[r²SCAN] AuInSn in C2/m (remark: doubtful: it includes the strain energy of another functional's geometry): heat of formation = -0.14 eV atom⁻¹
[optB86b-vdW] Ta4RhAl in I422: volume per atom = 17.0 Å³ per atom
[r²SCAN] InGaAl4N2As4 in C2/m: mass density = 5.568 g cm⁻³, average nearest-neighbor distance ⟨dNN⟩ = 2.329 angstrom, lattice parameter a = 5.932 angstrom, lattice constant b = 11.96 angstrom, length of lattice vector c = 5.942 angstrom, interaxial angle β in the conventional cell = 118.6 °
[GGA-PBEsol] hexagonal Pd₃Sn in P6₃/mmc, #194: near-Fermi-level density of states (DOS, window half-width ≈ 0.2 eV) = 0.342 states/eV per atom
[DFT-LDA] hexagonal Na₃Ba₃Sb₂Bi in P-62m, #189: volume per atom = 33.4 Å³ per atom
[DFT-LDA] IrC4N2H4Br2 in Cmmm: heat of formation = -0.19 eV atom⁻¹
[r²SCAN] BaPt2BiSb in P21/m, on the lattice of BaAu2BiSb (remark: doubtful): near-Fermi-level density of states (DOS, window half-width ≈ 0.2 eV) = 0.551 states/eV per atom
[r²SCAN] tetragonal Mg₄Sb₂N in I4/mmm, #139: C33 = 124.4 GPa, C44 = 13.33 GPa, polycrystalline Poisson's ratio ν (Hill average) = 0.341, polycrystalline P-wave velocity = 4.802 km s⁻¹, polycrystalline transverse sound velocity = 2.361 km s⁻¹, Debye characteristic temperature from elastic data = 294.2 K
[r2SCAN+rVV10] cubic LaPb in Pm-3m, #221: near-Fermi-level density of states (DOS, window half-width ≈ 0.2 eV) = 1.327 states/eV per atom, average vF = 4.099 10⁵ m/s
[r2SCAN+D3(BJ)] tetragonal Sb₅Se₄ in I4/m, #87: heat of formation = 0.04 eV atom⁻¹
[r²SCAN] CdTl4P4Se in R3m, +2.4% uniaxial strain along [1-100]: volume per atom = 28.2 Å³ per atom
[HSE] cubic RbNaMnH₆ in F-43m, #216, at the lattice parameters of KNaMnH₆: computed band gap = 4.06 eV
[SCAN] trigonal LaLiCdAs₂ in P3m1, #156, under biaxial strain of +1.5% in the (0001) plane, other dimensions fixed: electron band mass = 0.20 m_e
[GGA-PBEsol] Sn3Ge2 in Imm2, -0.5% uniaxial strain along [001]: near-Fermi-level density of states (DOS, window half-width ≈ 0.2 eV) = 0.089 states/eV per atom, ΔE vs. the undeformed cell = 0.142 meV per atom, uniaxial stress (tension positive) = -0.246 GPa
[mBJ] Na3Mn2BiO6 in C2: net magnetization = 0.00 μ_B/atom
[r²SCAN] trigonal Sn₃SeTe₂ in P-3m1, #164, uniaxially strained by +0.5% along [0001]: lattice parameter a = 4.421 angstrom, length of lattice vector c = 10.85 angstrom, mass density = 6.242 g cm⁻³, average nearest-neighbor distance ⟨dNN⟩ = 3.107 angstrom, shortest Se–neighbor distance in the first coordination shell = 3.040 angstrom, maximum distance from Se to its first-shell neighbors = 3.040 angstrom